Q: What does r2SCAN meta-GGA give for NaNpO2(OH)2 (space group P212121)?
A: The magnetisation is 0.26 T.

Task: estimate the r2SCAN+rVV10 shifted to the HSE06 gap result for AgCdCl3 (space group C2/m).
Answer: onset of direct absorption at 1 per μm 3.68 eV, calculated onset above band gap 0.25 eV, onset of direct absorption at 10 per μm 5.23 eV, direct absorption at 589 nm 0.00 per μm and efficiency of an ideal solar cell 0.5 μm thick by direct absorption 0.7 %

Q: What does r2SCAN meta-GGA give for La2NiRhZn4 (space group Amm2)?
A: The formation energy is -0.5 eV/atom.

Q: What does r2SCAN+rVV10 give for Cs2PuI2Br4 (space group I4/mmm)?
A: The nearest neighbours (Pu–Br) is 2.75 Å, the nearest neighbours (Pu–I) is 2.98 Å and the nearest neighbours (Cs–Br) is 3.98 Å.